{"compound": "amorphous In-Ga oxide (In:Ga = 2:1)", "system": "In atom (bonded to 6 O; 3.32 Å from the defect) at an O vacancy with one H 4.4 Å away (charge +1; as H on metal; the missing O was bonded to 1 In and 2 Ga; the metals nearest to the vacant site are Ga at 2.1 Å, Ga at 2.5 Å, In at 2.7 Å, In at 3.1 Å and Ga at 3.2 Å)", "method": "r2SCAN meta-GGA", "remark": "such values missed their lab check, which had only other elements; a learned potential made the glass", "quadrupole coupling C_Q of ¹¹⁵In [MHz]": -227, "field-gradient asymmetry η": 0.38}